When a neutral B vacancy (site 3 of 4) in B3P2As (space group Pmm2) (24-atom cell) is calculated with WC, the computed electronic gap between occupied and empty levels is 0.000 eV.
We ran DFT (PBEsol) on a $\mathrm{Mn_{Si}}$ center in hexagonal WSi$_{2}$ (1 of 18 replaced) (remark: doubtful: the moment doesn't fit the electron count, so bands are partly filled on this k-mesh) and found that its computed electronic gap between occupied and empty levels is 0.000 eV.
We ran rVV10 on a $\mathrm{Sn_{Sb}}$ center (site 1 of 3) in trigonal SbTe (space group P$\bar{3}$m1, no. 164) (1 of 24 replaced) and found that its computed electronic gap between occupied and empty levels is 0.000 eV.
We ran DFT (PBEsol) on a $\mathrm{Pb_{Sn}}$ center in stannite-type Cu$_{2}$HgSnSe$_{4}$ (1 of 5 replaced) and found that its computed electronic gap between occupied and empty levels is 0.000 eV.